First-principles data

Formula	Space group	Case	Method	Remark	Surface formation energy [J/m²]
wurtzite InSb	P63mc	(10-10) surface, 4.0 Å film	PBEsol+D3(BJ)	doubtful: it includes the strain energy of another functional's geometry	0.54